{"formula": "CrZrF6", "sg": "Fm-3m", "xc": "DFT (r2SCAN)", "density of electronic states g(E) within roughly 0.2 eV on either side of the Fermi level [states/eV per atom]": 0.526, "spin polarisation in the vicinity of the Fermi level [%]": 100, "largest atomic spin magnetic moment [μ_B]": 3.698}
{"formula": "TaW2", "sg": "Fmmm", "xc": "DFT (PBEsol)", "density of electronic states g(E) within roughly 0.2 eV on either side of the Fermi level [states/eV per atom]": 0.438, "mean carrier speed at the Fermi energy [10⁵ m/s]": 7.847, "free-carrier plasma energy averaged over all directions [eV]": 7.198, "direction-averaged ρλ [10⁻¹⁶ Ω m²]": 8.823}
{"formula": "platinum palladium selenide PtPdSe₄", "sg": "P2/m, no. 10", "case": "with the lattice vectors of PtPdTe₄", "xc": "DFT (PBE)", "density of electronic states g(E) within roughly 0.2 eV on either side of the Fermi level [states/eV per atom]": 0.352}
{"formula": "Ti2VTa2C5", "sg": "R-3m", "xc": "DFT (PBE)", "density of electronic states g(E) within roughly 0.2 eV on either side of the Fermi level [states/eV per atom]": 0.342}
{"formula": "TiWO5", "sg": "Amm2", "xc": "r2SCAN+rVV10", "density of electronic states g(E) within roughly 0.2 eV on either side of the Fermi level [states/eV per atom]": 0.074}
{"formula": "EuMg₂Bi₂ intermetallic", "sg": "P3̄m1, no. 164", "case": "(0001) plane strained biaxially by +0.8%", "xc": "DFT (PBEsol)", "density of electronic states g(E) within roughly 0.2 eV on either side of the Fermi level [states/eV per atom]": 0.912, "spin polarisation in the vicinity of the Fermi level [%]": 98.12, "largest atomic spin magnetic moment [μ_B]": 6.635, "strain energy [meV atom⁻¹]": 0.802, "mean biaxial stress (tension positive) [GPa]": 0.624}
{"formula": "CuSnO2", "sg": "I4mm", "xc": "DFT (r2SCAN)", "density of electronic states g(E) within roughly 0.2 eV on either side of the Fermi level [states/eV per atom]": 0.537, "mean carrier speed at the Fermi energy [10⁵ m/s]": 3.124}
{"formula": "copper zinc selenide CuZnSe₂", "sg": "R3m, no. 160", "case": "(0001) plane strained biaxially by -1%", "xc": "DFT (PBE)", "density of electronic states g(E) within roughly 0.2 eV on either side of the Fermi level [states/eV per atom]": 0.509, "mean carrier speed at the Fermi energy [10⁵ m/s]": 4.214, "strain energy [meV atom⁻¹]": 1.441, "mean biaxial stress (tension positive) [GPa]": -1.069}
{"formula": "Sn₂NF₄Br", "sg": "Pmmm, no. 47", "xc": "DFT (PBEsol)", "density of electronic states g(E) within roughly 0.2 eV on either side of the Fermi level [states/eV per atom]": 0.618}
{"formula": "InLiO", "sg": "P4/mmm", "case": "at 5 GPa", "xc": "MS2", "density of electronic states g(E) within roughly 0.2 eV on either side of the Fermi level [states/eV per atom]": 0.139}
{"formula": "titanium(II) sulfide", "sg": "P6̄m2, no. 187", "xc": "GFN1-xTB (tight binding)", "density of electronic states g(E) within roughly 0.2 eV on either side of the Fermi level [states/eV per atom]": 2.018, "mean carrier speed at the Fermi energy [10⁵ m/s]": 0.616}
{"formula": "LaNiSi", "sg": "I41md", "case": "-4.5% biaxial strain in the (001) plane", "xc": "DFT (r2SCAN)", "density of electronic states g(E) within roughly 0.2 eV on either side of the Fermi level [states/eV per atom]": 0.730, "strain energy [meV atom⁻¹]": 40.43, "mean biaxial stress (tension positive) [GPa]": -6.597}
{"formula": "lithium nickelate", "sg": "R3̄m, no. 166", "case": "at p = 10 GPa", "xc": "DFT (r2SCAN)", "density of electronic states g(E) within roughly 0.2 eV on either side of the Fermi level [states/eV per atom]": 0.537, "mean carrier speed at the Fermi energy [10⁵ m/s]": 1.833, "spin polarisation in the vicinity of the Fermi level [%]": 100, "largest atomic spin magnetic moment [μ_B]": 0.915}
{"formula": "HfSeTe", "case": "free-standing 2D crystal, biaxial strain ε_∥ = -1%", "xc": "DFT (PBEsol)", "density of electronic states g(E) within roughly 0.2 eV on either side of the Fermi level [states/eV per atom]": 0.274, "strain energy [meV atom⁻¹]": 1.412, "mean in-plane 2D stress (positive = tensile) [N/m]": -0.503}
{"formula": "yttrium scandium nitride YSc₂N₃", "sg": "I4/mmm, no. 139", "case": "under biaxial strain of -2.25% in the (110) plane, other dimensions fixed", "xc": "AM05", "density of electronic states g(E) within roughly 0.2 eV on either side of the Fermi level [states/eV per atom]": 0.032, "strain energy [meV atom⁻¹]": 20.10, "mean biaxial stress (tension positive) [GPa]": -12.22}
{"formula": "GePbCSn", "sg": "P3m1", "xc": "LDA+SOC", "density of electronic states g(E) within roughly 0.2 eV on either side of the Fermi level [states/eV per atom]": 0.287}
{"formula": "Mn₅FeSn₂ intermetallic", "sg": "Amm2, no. 38", "xc": "DFT (PBEsol)", "density of electronic states g(E) within roughly 0.2 eV on either side of the Fermi level [states/eV per atom]": 0.826, "spin polarisation in the vicinity of the Fermi level [%]": 18.87, "largest atomic spin magnetic moment [μ_B]": 1.647}
{"formula": "Cu₃AsSe₃S", "sg": "R3m, no. 160", "xc": "revPBE", "density of electronic states g(E) within roughly 0.2 eV on either side of the Fermi level [states/eV per atom]": 0.625}
{"formula": "CoPd", "sg": "P4/mmm", "xc": "DFT (PBEsol)", "density of electronic states g(E) within roughly 0.2 eV on either side of the Fermi level [states/eV per atom]": 1.220, "spin polarisation in the vicinity of the Fermi level [%]": -75.93, "largest atomic spin magnetic moment [μ_B]": 1.891, "experimental value": "CoPd (phase not stated): ordered moment = 1.97 μB (for Co, neutron diffraction)"}
{"formula": "Li₂PdCd intermetallic", "sg": "Fm3̄m, no. 225", "xc": "DFT (r2SCAN)", "density of electronic states g(E) within roughly 0.2 eV on either side of the Fermi level [states/eV per atom]": 0.312, "mean carrier speed at the Fermi energy [10⁵ m/s]": 9.385}
{"formula": "Hf₂SSe₂Te", "sg": "P3m1, no. 156", "case": "under biaxial strain of +2.4% in the (0001) plane, other dimensions fixed", "xc": "DFT (PBEsol)", "density of electronic states g(E) within roughly 0.2 eV on either side of the Fermi level [states/eV per atom]": 0.162}
{"formula": "CuAl intermetallic", "sg": "P4/mmm, no. 123", "xc": "DFT (r2SCAN)", "density of electronic states g(E) within roughly 0.2 eV on either side of the Fermi level [states/eV per atom]": 0.274}
{"formula": "cobalt nickel silicide CoNiSi₂", "sg": "P2₁, no. 4", "case": "+2% uniaxial deformation along [001]", "xc": "DFT (LDA)", "density of electronic states g(E) within roughly 0.2 eV on either side of the Fermi level [states/eV per atom]": 0.409, "strain energy [meV atom⁻¹]": 2.771, "tension-positive uniaxial stress [GPa]": 4.252}
{"formula": "Sn3SiC2", "sg": "P3m1", "case": "on the lattice of Ge3SiC2", "xc": "r2SCAN+rVV10", "remark": "doubtful", "density of electronic states g(E) within roughly 0.2 eV on either side of the Fermi level [states/eV per atom]": 0.256}
{"formula": "Hg₂STe", "sg": "P4/mmm, no. 123", "xc": "WC", "density of electronic states g(E) within roughly 0.2 eV on either side of the Fermi level [states/eV per atom]": 0.515, "mean carrier speed at the Fermi energy [10⁵ m/s]": 6.344}
{"formula": "Nb4CN3", "sg": "Pm-3m", "case": "on the lattice of Hf4CN3", "xc": "DFT (PBE)", "density of electronic states g(E) within roughly 0.2 eV on either side of the Fermi level [states/eV per atom]": 0.543, "shear modulus (VRH average) [GPa]": 114.8, "Hill-averaged Young's modulus [GPa]": 290.8, "elastic stiffness coefficient c11 [GPa]": 401.9, "elastic stiffness coefficient c12 [GPa]": 110.4, "elastic stiffness coefficient c44 [GPa]": 97.79}
{"formula": "tungsten molybdenum silicide W₂MoSi₆", "sg": "C2/m, no. 12", "xc": "DFT (PBEsol)", "remark": "doubtful", "density of electronic states g(E) within roughly 0.2 eV on either side of the Fermi level [states/eV per atom]": 0.088}
{"formula": "zirconium molybdenum silicide ZrMoSi", "sg": "P6̄2m, no. 189", "case": "at p = 3 GPa", "xc": "optB88-vdW", "density of electronic states g(E) within roughly 0.2 eV on either side of the Fermi level [states/eV per atom]": 1.051}
{"formula": "Hf₂WSiC₄", "sg": "P3m1, no. 156", "case": "at p = 2 GPa", "xc": "DFT (PBEsol)", "density of electronic states g(E) within roughly 0.2 eV on either side of the Fermi level [states/eV per atom]": 0.458}
{"formula": "rutile chromium dioxide", "xc": "DFT (PBEsol)", "remark": "not the ground state", "density of electronic states g(E) within roughly 0.2 eV on either side of the Fermi level [states/eV per atom]": 0.653, "largest atomic spin magnetic moment [μ_B]": 1.739}
{"formula": "FeCoNi₂ intermetallic", "sg": "F4̄3m, no. 216", "xc": "DFT (PBEsol)", "density of electronic states g(E) within roughly 0.2 eV on either side of the Fermi level [states/eV per atom]": 1.063, "mean carrier speed at the Fermi energy [10⁵ m/s]": 2.346, "spin polarisation in the vicinity of the Fermi level [%]": -69.96, "largest atomic spin magnetic moment [μ_B]": 2.663}
{"formula": "ZrNi₄Ag intermetallic", "sg": "F4̄3m, no. 216", "xc": "DFT (PBEsol)", "density of electronic states g(E) within roughly 0.2 eV on either side of the Fermi level [states/eV per atom]": 0.649}